When the band of the Al-N stretch of NH2 bonded to Al (mixed with the motion of the slab's own bonds; the lower in wavenumber of 2 such; 5 modes per cell) at the reacting site before the step N-H* + MoO2Cl2 → N-MoO2Cl* + HCl on AlN(10-10), with one NH2 on each top Al and one H on each top N (0.9 nm² cell) is calculated with DFT-PBEsol (remark: not checked against measurements), the out-of-plane IR intensity per cell is 0.2 km/mol.
When the band of the symmetric Mo-Cl stretch of Cl bonded to Mo (one mode per cell) at the reacting site before the step O-MoCl4* + AlMe3 → O-MoMeCl3* + AlMe2Cl (earlier: MoCl5 binds at O-H and loses Cl as HCl) on SiO$_{2}$(101) (α-cristobalite, 4.9 single silanols/nm²) (cell area 1.6 nm²) is calculated with DFT-PBEsol (remark: not checked against measurements), the out-of-plane IR intensity per cell is 24 km/mol.
When the band of the in-plane vibration of H bonded to three Ru (the higher in wavenumber of 2 such; one mode per cell) at the reacting site after the step SiHMe3 → SiMe3* + H* on bare Ru(0001) (1.0 nm² cell) is calculated with rev-vdW-DF2 (remark: not checked against measurements; the product may have lower forms), the out-of-plane IR intensity per cell is 9.4 km/mol.
We ran DFT-PBEsol on the band of the rock of CH3 bonded to N (mixed with the N-C stretch of CH2 bonded to C and N; the higher in wavenumber of 2 such; 2 modes per cell) at the reacting site after the step Ge-H* + Hf(NEtMe)4 → Ge-Hf(NEtMe)3* + HNEtMe on H-terminated Ge(100)-(2×1) (one H per dimer atom) (cell area 1.3 nm²) (remark: not checked against measurements; the product may have lower forms; rough, from few k-points) and found that its infrared band strength per cell, summed over the two in-plane axes is 180 km/mol.
When the band of the bend of GeH bonded to three Si (2 modes per cell) at the reacting site before the step Cl* + H* → HCl(g) (at two top atoms that face each other across a trough (Ge-Cl and Ge-H)) on Si(110) surface with all other sites capped by H (cell area 1.3 nm²) is calculated with DFT-PBEsol (remark: not checked against measurements), the out-of-plane IR intensity per cell is 0.9 km/mol.
We ran rev-vdW-DF2 on the band of the antisymmetric Mo-O stretch of O bonded to C and three Mo (one mode per cell) at the reacting site before the step OMe* → O* + CH3* (earlier: OMe is adsorbed alone) on bare Mo(110) (1.1 nm² cell) (remark: not checked against measurements) and found that its out-of-plane IR intensity per cell is 0.0 km/mol.
We ran DFT-PBEsol on the band of the O-H stretch of weakly hydrogen-bonded OH bonded to Ga and In (one mode per cell) at the reacting site after the step O-H* + O-SiMe2(NMe2)* → (O)2SiMe2* + HNMe2 (earlier: SiMe2(NMe2)2 binds at O-H and loses NMe2 as HNMe2) on amorphous InGaZnO4 with 6.9 OH per nm² (1.2 nm² cell) (remark: not checked against measurements; one small patch, and a learned potential made the glass; the product may have lower forms; rough, from few k-points) and found that its infrared band strength per cell, summed over the two in-plane axes is 400 km/mol.
When the band of the symmetric Ir-O stretch of OH bonded to two Ir (one mode per cell) at the reacting site before the step OH* → O* + H* (earlier: OH is adsorbed alone) on uncovered (111) face of iridium (cell area 1.0 nm²) is calculated with DFT-PBEsol (remark: not checked against measurements), the out-of-plane IR intensity per cell is 4.5 km/mol.
When the band of the rock of CH3 bonded to N (the 3rd highest in wavenumber of 3 such; 2 modes per cell) at the reacting site after the step N-H* + Mo(NtBu)2(NMe2)2 → N-Mo(NtBu)2(NMe2)* + HNMe2 on β-Si3N4(0001) with 6.0 NH2 and 6.0 NH per nm² (1.5 nm² cell) is calculated with DFT-PBEsol (remark: not checked against measurements; the product may have lower forms), the out-of-plane IR intensity per cell is 0.2 km/mol.
When the band of the Hf-O stretch of O bonded to Hf and three La (mixed with the La-O stretch of O bonded to Hf and three La; one mode per cell) at the reacting site before the step O-H* + O-HfCl3* → (O)2HfCl2* + HCl (earlier: HfCl4 binds at O-H and loses Cl as HCl) on hydroxylated (0001) face of La$_{2}$O$_{3}$ in the hexagonal phase with an areal density of 10.0 OH per nm² (cell area 1.2 nm²) is calculated with rev-vdW-DF2 (remark: not checked against measurements; one of several forms of this termination), the out-of-plane IR intensity per cell is 63 km/mol.
We ran r2SCAN+rVV10 on the band of the torsion of OH bonded to Ga (one mode per cell) at the reacting site after the step O-H* + SiMe3(NMe2) → O-SiMe3* + HNMe2 on GaAs(110), with one OH on each top Ga and one H on each top As (1.4 nm² cell) (remark: not checked against measurements; the product may have lower forms) and found that its out-of-plane IR intensity per cell is 12 km/mol.
We ran rev-vdW-DF2 on the band of the C-O stretch of CO bonded to Ni and Rh (2 modes per cell) at the reacting site after the step Ni(CO)4 → Ni(CO)3* + CO* on uncovered (111) face of rhodium (cell area 1.0 nm²) (remark: not checked against measurements; the product may have lower forms) and found that its out-of-plane IR intensity per cell is 86 km/mol.